compound, case, functional, result
transition state of the gas-phase silylation Ti(CH3)2Cp2 + SiH4 → Ti(SiH3)(CH3)Cp2 + CH4, singlet PES, ωB97X-D3(BJ), Ti-C distance (breaking bond) 2.38 Å; Ti-C Mayer bond order (breaking bond) 0.81; H-Si distance (breaking bond) 1.66 Å; H-Si Mayer bond order (breaking bond) 0.44; Ti-Si distance (forming bond) 2.72 Å; Ti-Si Mayer bond order (forming bond) 0.50
gas-phase ligand exchange between Ti(CH3)F3 and Al(CH3)3 to form Ti(CH3)2F2 and Al(CH3)2F, -, ωB97X-D3(BJ), Ti-C distance (new bond in the first product) 2.04 Å; Ti-C Mayer bond order (new bond in the first product) 1.12; Hirshfeld charge on the Ti in the first product 0.66 e; Al-F distance (new bond in the second product) 1.67 Å; Al-F Mayer bond order (new bond in the second product) 1.06; Hirshfeld charge on the Al in the second product 0.65 e